First-principles data

transition-state theory on ωB97M-V//r2SCAN+rVV10 gives the reaction O-H* + Hf(MeCp)2Me(OMe) → O-Hf(MeCp)2(OMe)* + CH4 (Hf(MeCp)2Me(OMe) = methoxo(methyl)bis(methylcyclopentadienyl)hafnium) at a full inhibitor layer of (dimethylamino)trimethylsilane (bound by SiMe3(NMe2) + H* → SiC3H9* + C2H7N; 2.8 per nm²) on amorphous SiO2 with 4.1 OH per nm² (1.45 nm² cell, gas at 10 Pa) (remark: not checked against measurements; a structure isn't fully relaxed; from a constrained structure, not a true saddle; one patch of a glass that a learned potential made; the final products' energy is unknown; the slab has a lower form; with estimated vibrations) a log10(net TOF / s⁻¹) at 150 °C, without competing reactions of -33.3, a log10(net TOF / s⁻¹) at 250 °C, without competing reactions of -27.7 and a log10(net TOF / s⁻¹) at 350 °C, without competing reactions of -23.8. optB88-vdW//rev-vdW-DF2 gives the dissociation of CCN* into CN* and C* on Si-terminated RhSi(011) (MnP structure, lattice parameters b < a < c) (remark: the same calculation in rev-vdW-DF2 missed its lab check) an activation energy from the adsorbed reactant of 1.91 eV. ωB97M(2)//PBE0-D3(BJ) gives the gas-phase reaction LaBr3 + H2O → LaBr2(OH) + HBr (remark: not checked against measurements) a ΔH(298 K) of reaction of 44.1 kJ mol⁻¹. HSE06 predicts that an iron dopant on a gallium site (Fe_Ga) in indium gallium zinc oxide (InGaZnO4) (No. 10) (Ga and Zn ordered in rows, charge +1, spin 2, about Cs symmetry, nucleus: Zn with 4 O at 1.97 to 2.00 Å, 3.33 Å from the atom with the most spin, mean of 2 alike) (remark: the sign means little, as η is near 1) has a ⁶⁷Zn electric quadrupole coupling e²qQ/h of 7.86 MHz and an asymmetry parameter η of 0.95. transition-state theory on optB88-vdW//r2SCAN+rVV10 predicts that the reaction O-H* + Ru(EtCp)2 → O-Ru(EtCp)* + EtCpH (Ru(EtCp)2 = bis(ethylcyclopentadienyl)ruthenium) at a full inhibitor layer of (dimethylamino)trimethylsilane (bound by SiMe3(NMe2) + H* → SiC3H9* + C2H7N; 2.7 per nm²) on W native oxide, modeled as a-WO3 with 4.1 OH/nm² (1.46 nm² supercell, gas pressure 10 Pa) (remark: not checked against measurements; a higher saddle may lie on the way; an unconfirmed saddle; one patch of a glass that a learned potential made; with estimated vibrations) has an Arrhenius parameter E_a for the rate constant from the adsorbed state at 250 °C of 3.33 eV, a log k (base 10, k in s⁻¹) for the surface reaction from the adsorbed state at 250 °C of -18.9, a common logarithm of the rate coefficient for the reverse process (per second) at 250 °C of 10.7 and a log10 of the reactive uptake coefficient at 250 °C of -29.8. BEEF-vdW on rev-vdW-DF2 geometries predicts that an ordered monolayer of the carboxylic acid C5H10O2 (R-COOH → RCOO* + H*, R = butyl, H* on a surface anion) on bare monoclinic HfO2(-111) (4.58 molecules per nm², 2 per cell) (remark: not checked against measurements) has a monolayer formation energy per molecule from the uncoated substrate and the vapor (negative values favorable) of -1.82 eV. harmonic transition-state theory on rev-vdW-DF2 gives the CH2CHCHNC* → CH2CHCH* + CN* step on the Ni-terminated (100) facet of δ-Ni2Si, indexed with b < a < c (remark: this method missed its lab check on barriers) a lg(k_fwd/s⁻¹) at 200 °C of 2.1, a lg(k_fwd/s⁻¹) at 300 °C of 4.0, a lg(k_fwd/s⁻¹) at 400 °C of 5.3 and a log10 of the reverse reaction rate per site in s⁻¹ at unit coverages and 300 °C of 3.1. PBEsol on r2SCAN+rVV10 geometries gives a vacuum-separated ZrO2 (110) slab containing 6 cation planes and constructed from the tetragonal structure (space group P42/nmc) (Miller indices referred to a 3.6 × 3.6 × 5.2 Å cell, clean surface) (remark: not checked against measurements) a relative energy of the parent bulk polymorph, referenced to bulk monoclinic P21/c of 78.7 meV per cation. r2SCAN predicts that an O atom (bonded to 4 Zn; 3.58 Å from the defect) at an O vacancy (charge 0; the missing O was bonded to 2 Ga and 1 Zn; nearest metals Ga at 1.6 Å, Ga at 1.6 Å, Zn at 2.9 Å, Zn at 3.4 Å and Zn at 3.4 Å) in amorphous gallium-zinc oxide (1:2 Ga:Zn) (remark: not checked against measurements; a learned potential made the glass; includes a lasting rearrangement of the glass; with the core hole its sign may differ) has an initial-state oxygen 1s core-electron binding energy minus its mean value in the film without defects of 0.06 eV and an O 1s binding energy shift in the initial-state approximation, relative to the same atom without the defect of -0.04 eV. r2SCAN+rVV10 predicts that wz-Al0.67Sc0.33N:Mg,Hf with 8.33% Mg and 8.33% Hf as percentages of all cation sites (cell and ions relaxed to zero stress, one Al24Sc16Hf4Mg4N48 SQS cell, single ferroelectric domain) (remark: this method missed its lab check) has a piezoelectric tensor component d33 of 72.6 pm/V, a piezoelectric tensor component d31 of -24.5 pm/V, a piezoelectric tensor component d15 of -1.6 pm/V and a film piezoelectric modulus d33,f under substrate clamping, along c of 24.58 pm/V. PBE0-D3(BJ)//ωB97X-D3(BJ) gives the gas-phase protolysis ScCp3 + HCl → ScCp2Cl + CpH (remark: the same calculation in ωB97M-V missed its lab check on transition metals' reaction enthalpies) a molar reaction enthalpy Δ_rH at T = 298 K of -98.3 kJ mol⁻¹. r2SCAN+rVV10 gives polar orthorhombic (Pca21) HfO2 with Te on 12.5% of the cation sites (no applied stress, one quasirandom Hf28Te4O64 supercell, single-domain homogeneous reversal by way of the T phase (P4_2/nmc)) (remark: the tetragonal structure is distorted) a mean anion–cation relative displacement of 0.528 Å and an average dynamical charge per anion along the switching path of -1.74 e. PBEsol on r2SCAN+rVV10 geometries gives a freestanding rutile-type GeO2 (P42/mnm) nanosheet with (101) faces and a thickness of 6 cation layers (2×1 slab, coverage of 1 H2O per 46 Å² on each face) (remark: not checked against measurements) an energy with respect to bulk rutile (P42/mnm) and gas-phase H2O at 0 K of 262.3 meV per cation. BEEF-vdW on rescaled rev-vdW-DF2 geometries predicts that Cu_Si in NiSi(010) (Ni/Si-terminated, site depth 3.3 Å) (indices refer to a cell with b < a < c) (remark: the same calculation in rev-vdW-DF2 missed its lab check on pure metals) has a Cu-for-Si substitution energy vs. solid copper and silicon of 1.08 eV and an energy of segregation from the corresponding site 5.0 Å deep to this site (negative if favorable) of -0.10 eV. r2SCAN gives an In atom (bonded to 6 O at 2.09 to 2.26 Å) in amorphous indium gallium zinc oxide with an atomic ratio of In:Ga:Zn = 3:2:1 (pristine, quenched model 1) (remark: such values missed their lab check, which had only other elements; a learned potential made the glass) a QCC C_Q for In-115 of -159 MHz and an electric field gradient asymmetry parameter of 0.26. ωB97M-V//ωB97X-D3(BJ) gives dissociative ionization of gaseous YF2 into YF + F⁺ + 2 e⁻ by electron impact (remark: not checked against measurements) an E_th (thermochemical, 0 K) of 23.63 eV. r2SCAN predicts that amorphous La2Si2O7 with one added Ru atom (charge state +2, averaged over cells) (remark: not checked against measurements; a learned potential made the glass) has a ΔE‡ for 10 Å migration from the lowest-energy site of 2.81 eV. ωB97M-V//ωB97X-D3(BJ) gives the reaction IrO2F2⁺(g) → IrOF2⁺(g) + O(g) (remark: not checked against measurements) a dissociation energy at 0 K of 2.53 eV. r2SCAN + spin-orbit coupling + Boltzmann transport with a constant mean free path gives Hf2Pd2In (No. 127) (r2SCAN-relaxed structure) (remark: the same calculation in r2SCAN missed its lab check; so anisotropic that a polycrystal's value can lie far from the mean) a normal Hall coefficient at 295 K (low field along a, negative for n-type conduction) of 0.454 ×10⁻¹⁰ m³/C, a R_H (ordinary, B → 0, B ∥ c, T = 295 K, negative if electron-like) of 6.25 ×10⁻¹⁰ m³/C and an ordinary R_H at 295 K (low-field limit, directional average, negative if electron-like) of 2.39 ×10⁻¹⁰ m³/C. scalar-relativistic ωB97M-V predicts that the isolated neutral F–Al diatomic system (most stable electronic state found, E = 0 for the dissociated atoms) (remark: not checked against measurements) has an interaction energy at a separation of 1.4 Å of -5.548 eV. transition-state theory on HSE06-D3(BJ)//r2SCAN+rVV10 predicts that PCl3 adsorbed on adsorbate-free Si0.5Ge0.5(100) with p(2×2) dimer buckling (1.22 nm² supercell, gas pressure 10 Pa) (remark: not checked against measurements; one random arrangement of the alloy) has a log10 θ_eq of the intact molecule at 250 °C, neglecting reactions of -1.5. r2SCAN+rVV10//rev-vdW-DF2 predicts that the reaction Ir(acac)(CO)2* → Ir(acac)(CO)* + CO* on Si-terminated IrSi(011) (axes b < a < c) (acac: acetylacetonate) (remark: this method puts whole depositions too far uphill) has a reaction energy relative to isolated adsorbed species, without coadsorbate interactions of -1.09 eV. rev-vdW-DF2 predicts that CpH adsorbed on Si-terminated TiSi(210) (axes b < c < a) (remark: this method missed its lab check) has a chemisorption or physisorption energy (negative if bound) of -0.98 eV and a ΔE_f [CH4(g)/H2(g) reference] of 5.02 eV. LAK on r2SCAN geometries predicts that an In atom (bonded to 5 O and 1 H; to 6 O without the defect; 2.03 Å from the defect) at interstitial H (charge -1; as H on metal; nearest metals In at 2.0 Å, In at 2.0 Å, In at 2.8 Å, In at 2.9 Å and In at 3.0 Å) in amorphous indium gallium zinc oxide with an atomic ratio of In:Ga:Zn = 3:1:1 (remark: such values missed their lab check, which had only other elements; a learned potential made the glass; usually not the lowest form at this charge; includes a lasting rearrangement of the glass) has a QCC C_Q for In-115 of -166 MHz.